First-principles data

F transport along the coincidence interface of Ir(111) with TaN(0001) of WC type, Ta-terminated, 16:13 surface unit cells, twist angle 13.9°, in-plane strain in TaN of 2.7% and 2.7%
functional: PBEsol
remark: the same calculation in r2SCAN missed its lab check; an idealized interface; metastable, as the host can rebuild around the defect
migration barrier of the pair of substitutional F and a vacancy on Ir sites (along [-101]): 2.98 eV
migration barrier of the pair of substitutional F and a vacancy on Ir sites (along [1-21]): 2.98 eV